Calculated properties

formula	case	theory	remark	most stable charge state over the full E$_F$ range of the a-In$_3$GaZn$_2$O$_8$ bandgap [e]
extra H atom at an interstitial site near the amorphous Al$_2$O$_3$/amorphous In$_3$GaZn$_2$O$_8$ interface	on the a-Al$_2$O$_3$ side, 5.8 Å from interface 1, bonds: 1 O at charge +1, 2 Al at charge -1	TASK	one site in one model; shallow levels aren't counted; its depth differs with its charge	1